DFT results

LDA + Kubo-Greenwood on PBEsol geometries predicts that a random distribution of silicon vacancies in hexagonal VSi2 (No. 180) (defect concentration 18% on the Si sublattice, 12.2 per 100 sites overall, FM starting configuration, frozen lattice, orientationally averaged) (remark: the host has few or slow carriers, so it may be off severalfold; the lattice partly rebuilt itself on relaxing; a cell changed shape, which a film might not allow) has a residual resistivity of one spin channel alone (spin parallel to the starting moments) of 410 μΩ cm and a residual resistivity of one spin channel alone (spin antiparallel to the starting moments) of 410 μΩ cm.
LDA + Kubo-Greenwood on PBEsol geometries predicts that antisite disorder in Ru2Al3 (I4/mmm) (long-range order parameter 0.00, where 1 is ordered and 0 random, begun with parallel moments, atoms at rest, averaged over directions) (remark: not checked against measurements; the lattice partly rebuilt itself on relaxing; a cell changed shape, which a film might not allow; relaxed without spin) has a residual resistivity of one spin channel alone (spin parallel to the starting moments) of 420 μΩ cm and a residual resistivity of one spin channel alone (spin antiparallel to the starting moments) of 420 μΩ cm.